Calculated properties

[r2SCAN] BaTiO3 [P4mm], tetragonal perovskite structure, in tension along [111], other stresses relaxed (remark: in r2SCAN the structure is unstable, or nearly so, even before it's strained; the structure may change to another form before the highest stress): volume change at 8.4% tensile strain = 7.5 %, volume change at 8.8% tensile strain = 8.0 %, volume change at 10% tensile strain = 9.3 %, volume change at 11.2% tensile strain = 10.8 %, volume change at 11.9% tensile strain = 11.5 %, volume change at 12.5% tensile strain = 12.3 %
[r2SCAN] a-InGaZnO (In:Ga:Zn = 5:1:6), Zn atom (bonded to 4 O at 1.90 to 2.07 Å) (the higher in coupling of 2 such), melt-quench model no. 5, without defects (remark: such values missed their lab check; a learned potential made the glass; the sign means little, as η is near 1): C_Q (e²qQ/h) of ⁶⁷Zn = 21.5 MHz, quadrupole asymmetry parameter η = 0.93
[PBEsol on HSE06 geometries] monoclinic HfO2 [P21/c], C on O's site next to W on Hf's site, charge -2, spin 1, on the O site with 4 Hf at a mean 2.20 Å, about C1 symmetry, nucleus: Hf with 7 O at 2.02 to 2.31 Å, 3.29 Å from the atom with the most spin (remark: hardly checked against measurements for such a metal; the isotropic part lacks core polarization): isotropic hyperfine coupling constant of ¹⁷⁷Hf = 8.16 MHz, ¹⁷⁷Hf anisotropic hyperfine parameter b (A∥ = a + 2b) = 0.18 MHz
[r²SCAN+rVV10//rev-vdW-DF2] the reaction SiH3CH3* → SiH2CH3* + H* on Ni-terminated δ-Ni2Si(100) (axes b < a < c) precovered with 13.4 Si per nm², 1.05 nm² cell (remark: the same calculation in rev-vdW-DF2 missed its lab check on clean surfaces' barriers; the surface itself rearranges; it binds differently on the clean surface): difference in gas-referenced transition-state energy between the covered and clean surfaces (covered − clean) = 1.87 eV
[optB88-vdW//rev-vdW-DF2] reaction cyclo[CH2CH2CH2CHCH2CH2CHCH]* → cod* + H* on Al/Cu-terminated θ-CuAl2(101), cod: 1,5-cyclooctadiene (remark: not checked against measurements): reaction energy at infinite separation of the adsorbed species = 0.60 eV
[transition-state theory with Eckart tunneling on ωB97M-V//ωB97X-D3(BJ)] gas-phase reaction Nb(CH3)3Cl2 + N2H4 → Nb(NH2NH)(CH3)2Cl2 + CH4 (remark: this method missed its lab check on rates): log₁₀ of the second-order rate constant (cm³ molecule⁻¹ s⁻¹) in the infinite-pressure limit at 100 °C = -18.1, log₁₀ of the second-order rate constant (cm³ molecule⁻¹ s⁻¹) in the infinite-pressure limit at 200 °C = -17.7, log₁₀ of the second-order rate constant (cm³ molecule⁻¹ s⁻¹) in the infinite-pressure limit at 300 °C = -17.3, log₁₀ of the second-order rate constant (cm³ molecule⁻¹ s⁻¹) in the infinite-pressure limit at 400 °C = -16.9
[r2SCAN] amorphous oxide of In and Zn in the atomic ratio 2:1, O atom (bonded to 4 In; 2.73 Å from the defect) at an O vacancy holding one H (charge +1; as H on metal; the missing O was bonded to 3 In and 1 Zn; nearest metals In at 2.1 Å, In at 2.2 Å, In at 2.5 Å, Zn at 2.7 Å and In at 3.6 Å) (remark: such values missed their lab check; a learned potential made the glass; includes a lasting rearrangement of the glass): C_Q(¹⁷O) = -2.10 MHz, quadrupole asymmetry parameter η = 0.83
[HSE06-D3(BJ)//r²SCAN+rVV10] β-Si3N4(0001) terminated with 6.0 NH2 and 6.0 NH groups per nm², reaction N-H* + TiF4 → N-TiF3* + HF (first ligand exchange), A_cell = 1.50 nm² (remark: r2SCAN+rVV10 missed its lab check on barriers): E(TS) − E(adsorbed reactants) = 1.33 eV, ETS relative to the separated reactants = 0.09 eV, reverse barrier height measured from the adsorbed product state = 0.01 eV, overall activation energy (maximum energy increase from any state to any later state, including desorption) = 1.45 eV
[DD-r²SCAN] AlN (aluminium nitride), Ga at the Al position paired with Hf at the Al position (GaAl–HfAl), ground-state configuration in each charge state (remark: its two charges lie on unlike sites or axes; not checked against measurements): (0/-) charge transition level above the VBM = 5.73 eV, pressure coefficient of the (0/-1) transition level relative to the valence band maximum = 30 meV/GPa, pressure coefficient of EC − ε(0/-1) = 14 meV/GPa
[RPBE] Ti at the coincidence interface of Rh(111) with Ti(0001), one solute per 1.00 nm² of interface, lattice-matched at 16:13 surface cells with a 13.9° twist, mismatch strain of 1.6% and 1.6% taken up by Ti (remark: not checked against measurements; an idealized interface, with no sites tried inside the Ti): ΔE_seg for the most stable segregation site, bulk Rh substitutional reference (negative = attractive) = 0.15 eV
[r²SCAN+rVV10//rev-vdW-DF2] CH3C(CH)NC(CH2)NC(CH2)CH3* → CH3C(CH)NC(CH2)NC(CH2)CH2* + H* on η2-CuAl(001) (Al/Cu-terminated, axis convention b < c < a) (remark: not checked against measurements): reaction energy at infinite separation of the adsorbed species = 0.61 eV
[HSE06-D3(BJ) on r²SCAN+rVV10 geometries] one C atom on free-standing monolayer h-BN with a four-atom hole (one N and its three neighbours) whose 6 rim atoms each carry one H (remark: barely checked against measurements; a lower state that displaces an atom of the sheet isn't counted): binding energy at the most stable site (relative to the free atom, positive if bound) = 3.06 eV, ΔE vs a pristine-sheet adatom (deepest site) = -2.06 eV
[HSE06] HfSiO4 [I41/amd], P on Si's site next to Y on Hf's site, charge +1, spin 1/2, about Cs symmetry, nucleus: O with 1 Si at 1.60 Å and 2 Hf at 2.13 to 2.29 Å, 2.67 Å from the atom with the most spin, mean of 2 alike (remark: the sign means little, as η is near 1): ¹⁷O quadrupole coupling constant = 2.44 MHz, η = 0.96
[RPBE//r²SCAN+rVV10] 2×1-reconstructed Ge(001), otherwise H-terminated, reaction AsH2C(CH3)3(g) → AsHC(CH3)3* + H* (dissociative adsorption; AsHC(CH3)3 goes to the Ge atom and H to the Sn atom) at the two atoms of one dimer (bare Ge and bare Sn), in-plane supercell area 2.56 nm² (remark: r2SCAN+rVV10 missed its lab check on barriers): surface reaction barrier from the adsorbed reactant, E_act = 0.78 eV, transition state energy with respect to the isolated reactants = 0.52 eV, reverse barrier height Eb,rev = 0.92 eV
[r²SCAN+rVV10] H monomer on Ru(10-10) (remark: not checked against measurements; the slab's magnetism may be an artefact): adatom binding energy relative to the free atom (negative = bound) = -2.962 eV
[HSE06] InP (indium(III) phosphide), vanadium at the In position, ground-state configuration in each charge state: isotropic elastic dipole in charge state 0 (positive for lattice expansion) = -4.2 eV
[rev-vdW-DF2//r²SCAN+rVV10] (111) surface of BaF2, reaction Ba* + 2 F* + 2 Al(CH3)3(g) → Ba vacancy + Ba(CH3)2(g) + 2 AlF(CH3)2(g) at a top Ba atom (originally bonded to 7 F), 1.48 nm² slab cell (remark: r2SCAN+rVV10 missed its lab check on which materials etch): ΔE_rxn per atom removed (overall reaction) = 6.98 eV
[r²SCAN molecular dynamics] Sb2Te3, recoiling Te atom, tetradymite structure, bonded to 6 Sb, 140-atom cell at 0 K, at r2SCAN+rVV10's lattice, kicked about 3° off [11-20], 45° from pointing at a bonded neighbour, on a line that passes 0.2 Å from the Te atom 4.3 Å ahead, one trajectory after a recoil of 22.6 eV: kinetic energy of the primary knock-on atom at 78.05 fs = 0.09 eV, kinetic energy of the primary knock-on atom at 116.8 fs = 0.07 eV, kinetic energy of the primary knock-on atom at 177.56 fs = 0.07 eV, kinetic energy of the primary knock-on atom at 267.11 fs = 0.31 eV, kinetic energy of the primary knock-on atom at 394.61 fs = 0.21 eV, kinetic energy of the primary knock-on atom at 589.61 fs = 0.24 eV
[r²SCAN on HSE06 geometries] GaN (gallium(III) nitride), Mn at the Ga position paired with Si at the Ga position (MnGa–SiGa), charge 0, spin 5/2, about Cs symmetry, nucleus: Si with 4 N at 1.74 to 1.79 Å, part of the defect, 3.18 Å from the atom with the most spin (remark: the isotropic part lacks core polarization): isotropic hyperfine interaction with the ²⁹Si nucleus = -3.18 MHz, anisotropic ²⁹Si hyperfine constant b (A∥ = a + 2b) = -0.48 MHz
[HSE06 on r²SCAN geometries] amorphous Ga-Zn oxide (Ga:Zn = 1:1), Ga atom (neighbours O at 1.81, 1.83, 1.85 and 1.87 Å; nearest metal Zn at 3.17 Å; 2.56 Å from the defect) at interstitial H (charge +1; as a hydroxyl; nearest metals Ga at 2.4 Å, Zn at 2.5 Å, Ga at 2.6 Å, Zn at 3.1 Å and Zn at 3.1 Å) (remark: such values missed their lab check; a learned potential made the glass; includes a lasting rearrangement of the glass): ⁷¹Ga C_Q = -14.1 MHz, quadrupole asymmetry parameter η = 0.72
[PBEsol ΔSCF on r²SCAN+rVV10 geometries] bare Rh(111) surface, O atom (in C3NiO3; bonded to C; O-C 1.17 Å; one of 2 alike) of the adsorbed product of the step Ni(CO)4 → Ni(CO)3* + CO*, θ = 1.01 nm⁻² (remark: its lab check passed, but had no case like this; the product may have lower forms): BE(O 1s) relative to the Fermi edge with single-line experimental calibration = 531.28 eV
[ωB97M-V/SMD//B3LYP-D4] the aqueous cleavage of the Si-N bond of Si(NH2)2F-N(SiH3)2 (a cluster model of silicon nitride) by HO2⁻ (keeping its O-O bond), 3 further explicit waters, etchant at 1 mol/L, associative path (remark: this method missed its lab check; probably overstates the barrier, as another protonated group would leave first; ωB97M-V's Si-N barriers are far below those from measured etch rates): gas-phase electronic contribution to ΔG‡ at 25 °C = 99.4 kJ/mol, continuum solvation contribution to the Gibbs energy of activation at 25 °C = -15.5 kJ/mol, zero-point component ΔE_ZPE of the Gibbs activation energy at 25 °C = -8.0 kJ/mol, finite-temperature enthalpy correction to the Gibbs free energy barrier (without ZPVE) at 25 °C = -1.1 kJ/mol, entropic contribution (−TΔS‡) to the Gibbs free energy of activation at 25 °C = 1.6 kJ/mol
[r²SCAN on r²SCAN+rVV10 geometries] (111) surface of platinum with 25% of its fcc hollows occupied by oxygen in a 2×2 superstructure, C atom (in C5H4N; bonded to H, N and C) of reacted pyridine (split into C5H4N (on O and Pt) and H (on Pt)), θ = 0.94 nm⁻² (remark: other products may be lower): ground-state partial charge on C from Bader analysis = 0.42 e, net Bader charge of the core-ionized carbon atom, core-hole charge included = -0.75 e, increase in the adsorbate's Bader electron population with the core hole (an overestimate of the charge transfer) = 0.61
[r²SCAN+rVV10] Pca2_1 Hf0.5Zr0.5O2(111) ferroelectric capacitor with Rh(111) electrodes under short-circuit boundary conditions, 6 cation planes thick, ordered alloy, fcc Rh strained to fit the film, abrupt single-domain model, polarization counted from cubic fluorite, polarized from bottom to top, with one O vacancy just under cation plane 6 from the bottom (by its place in the cubic fluorite), on a site that is fourfold in the bulk, one per 45 Å², neutral cell (remark: not checked against measurements): minimum vacancy–zirconium separation after structural relaxation = 2.36 Å, minimum vacancy–oxygen separation after structural relaxation = 2.10 Å, minimum vacancy–hafnium separation after structural relaxation = 2.34 Å
[r²SCAN molecular dynamics] initially bare W(110), after adding 14.2 F per nm², one impact of a neutral 25 eV Ar atom, incident along the normal, aimed at a point 0.1 Å from the middle of the widest gap between the top atoms, on a line that passes 1.92 Å from F 1.6 Å above the top and 1.74 Å from F 1.2 Å above the top, slab at 0 K, at the moment of the greatest force on the projectile (remark: one trajectory, not a mean): F_net on the projectile = 47.9 eV/Å, nearest-neighbour projectile–W separation dNN = 1.66 Å, projectile depth coordinate measured from the host's highest atom (positive into the solid) = -1.22 Å, projectile kinetic energy Ek = 3.03 eV
[HISS + transition-state theory with a kT/h prefactor] near-interface Si dangling bond with three Si back-bonds at SiO2/Si(001) in model 3, 0.8 Å into the Si from interface 2, total charge 0, reaction: Si• + HF → Si-F + H (remark: one path at one site in one model; the released atom ends up bonded, not free; the products have a lower arrangement; not checked against measurements): log10(k_rev/s⁻¹) with zero-point energy correction at 125 °C = -6.0, log10(k_rev/s⁻¹) with zero-point energy correction at 400 °C = 1.9
[ωB97M-V//ωB97X-D3(BJ)] homogeneous gas-phase ligand metathesis Ta(CH3)3Cl2 + SiH3N(CH3)2 → Ta(N(CH3)2)(CH3)3Cl + SiH3Cl (remark: not checked against measurements): enthalpy of the singlet transition state relative to the separated reactants at 298 K = 65.1 kJ/mol
[rev-vdW-DF2] dissociation of adsorbed MoCl5 into adsorbed MoCl4 and Cl on Mo-covered, Si-terminated tetragonal MoSi2(112) (19.4 Mo nm⁻²), slab cell with a surface area of 1.24 nm² (remark: this method missed its lab check on clean surfaces' barriers; an adsorbed state may be short-lived; it may split as it lands; the surface itself rearranges; the layer rearranges into a lower form than its reference; the saddle has no imaginary mode on a rigid slab; further bonds break past the saddle): reverse activation barrier from the separately adsorbed products = 1.92 eV
[HSE06 on r²SCAN geometries] amorphous oxide of In and Zn in the atomic ratio 1:2, O atom (neighbours Zn at 1.95 Å (which has 4 O), Zn at 2.00 Å (4 O), In at 2.10 Å (5 O), Zn at 2.45 Å (3 O); 3.34 Å from the defect) at an O vacancy (charge 0; the missing O was bonded to 1 In and 2 Zn; nearest metals Zn at 1.6 Å, Zn at 1.6 Å, In at 1.9 Å, Zn at 3.3 Å and Zn at 3.4 Å) (remark: such values missed their lab check; a learned potential made the glass): C_Q(¹⁷O) = -1.40 MHz, quadrupole asymmetry parameter η = 0.62
[transition-state theory on RPBE with r²SCAN+rVV10's prefactor] isolated Ti adatom on Au(111) under 1.5% biaxial compressive strain (remark: not checked against measurements; the adatom is metastable, as it's lower once it enters or rearranges the surface; the prefactor is assumed, and may be tenfold off; only a scale, as the barrier is under 3 kT): surface exchange rate per path for the adatom at 250 °C = 1.5e+11 s⁻¹, surface exchange rate per path for the adatom at 400 °C = 2.9e+11 s⁻¹
[HSE06 on r²SCAN geometries] amorphous form of In2O3, In atom (bonded to 4 O at 2.02 to 2.13 Å), melt-quench model no. 6, without defects (remark: such values missed their lab check, which had only other elements; a learned potential made the glass): ¹¹⁵In NQCC (C_Q) = 183 MHz
[rev-vdW-DF2] bare rutile SnO2(110), ordered monolayer of C6H6O (R-OH → RO* + H*, R = phenyl, H* on a surface anion) (remark: this kind of calculation missed its lab check; sensitive to the slab's thickness): surface coverage that minimizes the energy per molecule (out of 2.33, 3.11 and 4.66) = 2.33 molecules/nm²